## α-quartz SiO2, pair made of a Ga-for-Si substitution and an interstitial Li atom, charge -1, spin 1/2, about C1 symmetry, nucleus: O with 1 Si at 1.58 Å, 1 Li at 1.80 Å and 1 Ga at 2.11 Å, 2.11 Å from the atom with the most spin
r²SCAN on HSE06 geometries results
remark: this charge is never the stable one; in a test radical the isotropic part was over 25% off the all-electron value
¹⁷O Fermi contact term: -150 MHz
axial component of the ¹⁷O hyperfine tensor, (A∥ − A_iso)/2: -20.5 MHz

## monoclinic ZrO2 (P2_1/c), pair made of a Nb-for-Zr substitution and an interstitial F atom, charge -2, spin 1, about C1 symmetry, nucleus: O with 2 Zr at 2.04 to 2.10 Å, 1 Nb at 2.18 Å and 1 F at 2.30 Å, 2.18 Å from the atom with the most spin
hybrid DFT (HSE06) results
¹⁷O Fermi contact term: 0.71 MHz
axial component of the ¹⁷O hyperfine tensor, (A∥ − A_iso)/2: 1.38 MHz
nuclear quadrupole coupling constant of ¹⁷O: 2.75 MHz
quadrupole asymmetry parameter: 0.05
integrated spin magnetization in the atom's Voronoi volume: 0.042 electrons
Np↑ − Np↓ in the atom's PAW sphere: 0.007 electrons

## MgO, pair made of a Na-for-Mg substitution and a Ti-for-Mg substitution, charge 0, spin 1/2, about Cs symmetry, nucleus: O with 4 Mg at 2.02 to 2.15 Å, 1 Ti at 2.05 Å and 1 Na at 2.23 Å, 2.05 Å from the atom with the most spin
hybrid DFT (HSE06) results
¹⁷O Fermi contact term: 1.41 MHz
axial component of the ¹⁷O hyperfine tensor, (A∥ − A_iso)/2: -4.06 MHz
nuclear quadrupole coupling constant of ¹⁷O: -1.20 MHz
quadrupole asymmetry parameter: 0.77
integrated spin magnetization in the atom's Voronoi volume: 0.025 electrons
Np↑ − Np↓ in the atom's PAW sphere: 0.008 electrons

## ZnO, Cr-for-Zn substitution, charge +1, spin 3/2, about Cs symmetry, nucleus: O with 1 Cr at 1.88 Å and 3 Zn at 2.03 to 2.05 Å, 1.88 Å from the atom with the most spin
r²SCAN on HSE06 geometries results
remark: in a test radical the isotropic part was over 25% off the all-electron value
¹⁷O Fermi contact term: -1.33 MHz
axial component of the ¹⁷O hyperfine tensor, (A∥ − A_iso)/2: 2.92 MHz